Compound  Case  Method  Remark  Log10 of the equilibrium fractional coverage by the intact molecule, ignoring reactions (250 °C)
non-crystalline SiO<sub>2</sub> with 4.1 surface OH groups per square nanometer  (cyclopentadienyl)tris(dimethylamido)hafnium adsorbed on a full inhibitor layer of octylphosphonic acid (bound by OctPO3H2 + OH* → PC8H18O3* + H2O; 4.1 per nm²), less one molecule per cell,, in-plane cell area 1.45 nm², pressure of the gas 10 Pa  transition-state theory on optB88-vdW//r2SCAN+rVV10  not checked against measurements; one patch of a glass that a learned potential made; the reference layer relaxed to a lower form; the slab has a lower form; with estimated vibrations  -4.8
bare Cu(111)  H2 adsorbed on a full inhibitor layer of CF3COOH (bound by CF3COOH → C2O2F3* + ½ H2; 6.1 per nm²), 1.48 nm² cell, gas at 10 Pa  transition-state theory on rev-vdW-DF2//r2SCAN+rVV10  r2SCAN+rVV10 missed its lab check on layers' densities and losses  -12.2
amorphous HfO2 with 6.7 OH per nm²  HfCl4 adsorbed on a full inhibitor layer of butyltrihydroxysilane (bound by Si(nBu)(OH)3 + OH* → SiC4H11O3* + H2O; 4.2 per nm²), less one molecule per cell,, 1.19 nm² cell, gas at 10 Pa  transition-state theory on HSE06-D3(BJ)//r2SCAN+rVV10  not checked against measurements; one patch of a glass that a learned potential made; the reference layer relaxed to a lower form; with estimated vibrations  0.0
bare (100) face of TiN  bis(ethylcyclopentadienyl)ruthenium adsorbed on a full inhibitor layer of pentanenitrile (bound by BuCN → C5H8N* + ½ H2; 2.8 per nm²), less one molecule per cell,, in-plane cell area 1.78 nm², pressure of the gas 10 Pa  transition-state theory on r2SCAN+rVV10  not checked against measurements; its electronic state is in doubt; with estimated vibrations  -1.6
bare W(110)  tetrakis(dimethylamido)hafnium adsorbed on a full inhibitor layer of FC6H4NH2 (bound by FC6H4NH2 → C6H5NF* + ½ H2; 2.7 per nm²), less one molecule per cell,, 1.48 nm² cell, gas at 10 Pa  transition-state theory on optB88-vdW//r2SCAN+rVV10  not checked against measurements; with estimated vibrations  -7.3
bare Ru(0001)  RuO4 adsorbed on a full inhibitor layer of 1-octanethiol (bound by OctSH → C8H17S* + ½ H2; 5.7 per nm²), 1.57 nm² cell, gas at 10 Pa  transition-state theory on r2SCAN+rVV10  not checked against measurements; it binds more strongly between the inhibitors; the adsorbed precursor is ionized, so this holds only at about one per cell; with estimated vibrations  -4.7
amorphous Si3N4 with 4.3 NH2 and 4.3 NH per nm², carrying the product of N-H* + Ru(EtCp)(NC4H4) → N-Ru(EtCp)* + pyrrole  H2 adsorbed, in-plane cell area 1.16 nm², pressure of the gas 10 Pa  transition-state theory on ωB97M-V//r2SCAN+rVV10  not checked against measurements; one patch of a glass that a learned potential made; the precursor's own reaction is doubtful; the slab has a lower form  -7.5